DFT results

- cubic hafnium(IV) oxide (space group Fm-3m): GGA-PBE (remark: doubtful: it includes the strain energy of another functional's geometry) energy relative to the Pca21 structure 56.51 meV/atom